DFT results

With rev-vdW-DF2//r²SCAN+rVV10, we obtain for the ligand transfer Cl* + Htfac → tfac* + HCl (tfac = trifluoroacetylacetonate), which hands tfac to a top Cu atom (originally bonded to 3 Cl) on (110) surface of CuCl (surface area of 1.60 nm² per cell) (remark: not checked against measurements; the whole slab distorted, so it may not be the real surface) an adsorption energy E_ads prior to reaction, with negative values for exothermic adsorption of -0.58 eV, an energy of the separated products relative to the separated reactants of 0.79 eV, a reaction energy to the adsorbed products, referenced to the separated reactants, excluding desorption of 1.31 eV and an E_rxn for the most stable form of the surface found, isolated reactants to isolated products of 0.71 eV.
Calculations on an O atom (of a hydroxyl; neighbours Ga at 1.84 Å (which has 4 O), In at 2.12 Å (5 O); H at 1.004 Å; 1.0 Å from the defect) at interstitial H (charge +1; as a hydroxyl; nearest metals Ga at 2.4 Å, In at 2.6 Å, Zn at 2.7 Å, Zn at 2.7 Å and Ga at 2.9 Å) in amorphous InGaZnO4 (cooled at 3 K/ps) (1 eV broadening, energy scale calibrated to ZnO's measured peak) with r²SCAN with a full core hole (remark: such values missed their lab check; a learned potential made the glass) yield an O K-edge XANES onset energy at σ = 0.25 Mb of 533.50 eV, an O K-edge XAS centroid (528–548 eV) of 539.56 eV, a 1st peak energy in O K-XANES (of 4 peaks) of 534.6 eV, an O K-edge photoabsorption peak location (no. 2 of 4) of 537.2 eV, a position of the 3rd of 4 oxygen K-edge X-ray absorption peaks of 539.8 eV and a 4th peak energy in O K-XANES (of 4 peaks) of 543.7 eV.
With TASK, we obtain for an O vacancy with added 2 H near the interface of Al2O3 on GaN(0001) (1.1 Å into the amorphous Al2O3 from interface 1, the Ga face, (0001), of GaN against Al2O3) (remark: one site in one model; one charge is only metastable; the passivant doesn't stay bonded at the defect; the same calculation in HSE06 missed its lab check) a +3/+2 trap level above the GaN valence band edge of -0.96 eV.
With optB86b-vdW on r²SCAN geometries, we obtain for the point defect Au_Sc in intermetallic ScAl [Pm3̄m] (Δμ_i ≤ 0 and vacancy E_f ≥ 0 as the only bounds on the rich limits, no limits from other compounds) (remark: not checked against measurements) a dissolution energy of Au from bulk Au (Sc-rich) of 0.33 eV and a dissolution energy of Au from bulk Au (Al-rich) of -0.62 eV.